Compound & Space group & Theory & Calculated direct–fundamental quasiparticle gap difference (G₀W₀, electron–hole interaction neglected) [eV] \\
\hline
As8O11 & P1 & G0W0@r2SCAN & 0.20 \\
Cs4S5Te & P1 & G0W0@r2SCAN & 0.00 \\
BF4Ga & Pbcn & G0W0@r2SCAN & 0.13 \\
Br2Cs3I4La & P-4 & G0W0@r2SCAN & 0.04 \\
HgNa2S4Si & I-4 & G0W0@r2SCAN & 0.25 \\
NaAlSeS & Pna21 & G0W0@r2SCAN & 0.18 \\
AlO3Sb & R-3 & G0W0@r2SCAN & 0.83 \\
CsF2NbO2 & P31m & G0W0@r2SCAN & 0.66 \\